Calculated properties

Task: estimate the WC result for Ag3Au2Sn in C2, No. 5 (remark: doubtful: it includes the strain energy of another functional's geometry).
Answer: energy relative to the composition-weighted average of Au5Sn and Ag5Sn in their R32 forms -30.94 meV per atom